Calculated properties

formula & case & method & remark & result \\
\hline
C on Si's site near the interface of nitrided SiO2 on 4H-SiC(11-20) & 2.3 Å into the 4H-SiC from interface 1, at a site bonded to 3 C + 1 N & HSE06 & one site in one model & net spin moment (charge state -1) 1 μB; length of the C atom's shortest bond, to C (charge state -1) 1.554 Å; intrinsic atomic orbital (IAO) charge of the C atom (charge state -1) 0.01 e; largest Hirshfeld spin of one atom, on C (charge state -1) 0.47 μB \\
(V_O + H) complex near the interface of Al-doped HfO$_2$/SiO$_2$ on Si(001) & 0.5 Å into the amorphous SiO2 from interface 2, the first interface of SiO2 with HfO2 & HSE06 & one site in one model & net spin moment (charge state 0) 1 μB; length of the H atom's shortest bond, to Si (charge state 0) 1.475 Å; intrinsic atomic orbital (IAO) charge of the H atom (charge state 0) -0.19 e; largest Hirshfeld spin of one atom, on Si (charge state 0) 0.58 μB \\